{"formula": "La3Rh18GaSi11", "sg": "C2", "xc": "HSE06", "density of states within about 0.4 eV of the Fermi level [states/eV per atom]": 0.271}
{"formula": "Zn4Y3Mg", "sg": "R-3m", "case": "neutral Y-on-Mg antisite, supercell of 32 atoms", "xc": "HSE06", "density of states within about 0.4 eV of the Fermi level [states/eV per atom]": 0.524}
{"formula": "La6Sb3As2Te", "sg": "C2/m", "case": "neutral As monovacancy, supercell of 36 atoms", "xc": "r2SCAN", "density of states within about 0.4 eV of the Fermi level [states/eV per atom]": 0.371}
{"formula": "PtTaSe3Te", "sg": "Cm", "case": "Nb-for-Ta substitution, doped with 16.7% niobium", "xc": "optB88-vdW", "density of states within about 0.4 eV of the Fermi level [states/eV per atom]": 0.487}
{"formula": "hR24-WB3", "case": "Al-for-B substitution, 1-in-24 replacement", "xc": "PBEsol", "density of states within about 0.4 eV of the Fermi level [states/eV per atom]": 0.113}
{"formula": "Cu2AgY5", "sg": "I4/mcm", "case": "neutral C at an interstitial site, supercell of 32 atoms", "xc": "r2SCAN", "density of states within about 0.4 eV of the Fermi level [states/eV per atom]": 1.019}
{"formula": "HfLa3Sb5", "sg": "P6_3/mcm", "case": "Y-for-La substitution, 1-in-12 replacement", "xc": "PBEsol", "density of states within about 0.4 eV of the Fermi level [states/eV per atom]": 0.315}
{"formula": "Cr5Te6Se2", "sg": "C2/m", "xc": "r²SCAN+SOC", "density of states within about 0.4 eV of the Fermi level [states/eV per atom]": 0.310, "largest spin moment on one atom [μB]": 3.345, "largest orbital moment on one atom, in size [μB]": 0.025}
{"formula": "Ru6TiSi5", "sg": "C2/m", "case": "neutral Si monovacancy (site 3 of 3), supercell of 36 atoms", "xc": "r²SCAN+SOC", "density of states within about 0.4 eV of the Fermi level [states/eV per atom]": 0.211}
{"formula": "ErAl3C3", "sg": "P63/mmc", "xc": "r2SCAN", "density of states within about 0.4 eV of the Fermi level [states/eV per atom]": 0.023, "spin polarisation near the Fermi level [%]": 11.77, "largest spin moment on one atom [μB]": 2.961}
{"formula": "Sr5Au4Ge", "sg": "P4/mmm", "case": "Ba substituting for Sr (site 3 of 3), 1 in 20", "xc": "PBEsol", "density of states within about 0.4 eV of the Fermi level [states/eV per atom]": 0.554}
{"formula": "Bi6Sb4SeS", "sg": "C2/m", "xc": "r2SCAN", "density of states within about 0.4 eV of the Fermi level [states/eV per atom]": 0.465, "shear modulus (Hill average) [GPa]": 16.04, "Young's modulus (Hill average) [GPa]": 44.04, "Poisson's ratio (Hill average)": 0.373, "longitudinal speed of sound in a polycrystal [km/s]": 3.064, "transverse speed of sound in a polycrystal [km/s]": 1.380}
{"formula": "Ti3Co5B2", "sg": "P4/mbm", "case": "neutral C interstitial, 40-atom cell", "xc": "r2SCAN", "density of states within about 0.4 eV of the Fermi level [states/eV per atom]": 0.528}
{"formula": "SnSi5CGe5", "sg": "Pmm2", "xc": "HSEsol", "density of states within about 0.4 eV of the Fermi level [states/eV per atom]": 0.069}
{"formula": "Ga4La9", "sg": "I4/m", "xc": "optB88-vdW", "density of states within about 0.4 eV of the Fermi level [states/eV per atom]": 1.043}
{"formula": "Al8CuPt2Ru", "sg": "P422", "case": "neutral Ru-on-Pt antisite (next to 8 Al and 2 Cu), supercell of 24 atoms", "xc": "LAK", "density of states within about 0.4 eV of the Fermi level [states/eV per atom]": 0.378}
{"formula": "Ga3PtY3", "sg": "P-1", "case": "Ge-for-Ga substitution (next to 1 Ga and 3 Pt), 1-in-12 replacement", "xc": "HSE12", "density of states within about 0.4 eV of the Fermi level [states/eV per atom]": 0.347}
{"formula": "PtBaSi3", "sg": "I4mm", "case": "neutral Si monovacancy (5-fold site), supercell of 25 atoms", "xc": "r2SCAN", "density of states within about 0.4 eV of the Fermi level [states/eV per atom]": 0.311}
{"formula": "YScIr", "sg": "P31m", "case": "Hf substituting for Y, 1 in 9", "xc": "r2SCAN", "density of states within about 0.4 eV of the Fermi level [states/eV per atom]": 0.920}
{"formula": "L10 AlTi", "case": "As-for-Al substitution, 1-in-16 replacement", "xc": "BEEF-vdW", "density of states within about 0.4 eV of the Fermi level [states/eV per atom]": 0.858}
{"formula": "Ir2RuY4", "sg": "R-3m", "case": "neutral Y-on-Ir antisite, supercell of 28 atoms", "xc": "SOGGA11", "density of states within about 0.4 eV of the Fermi level [states/eV per atom]": 0.583}
{"formula": "ordered Zr2Co2Al0.5Ga0.5", "sg": "C2/m", "xc": "r2SCAN", "density of states within about 0.4 eV of the Fermi level [states/eV per atom]": 0.866, "energy of mixing from Zr2Co2Al and Zr2Co2Ga in the Immm structure [meV/atom]": -0.444}
{"formula": "B11 TiAu", "sg": "P4/nmm", "case": "Ni substituting for Ti, 1 in 16", "xc": "r²SCAN+rVV10", "density of states within about 0.4 eV of the Fermi level [states/eV per atom]": 0.641}
{"formula": "InSr3O", "sg": "Pmma", "case": "neutral O monovacancy, supercell of 30 atoms", "xc": "SOGGA", "density of states within about 0.4 eV of the Fermi level [states/eV per atom]": 0.649}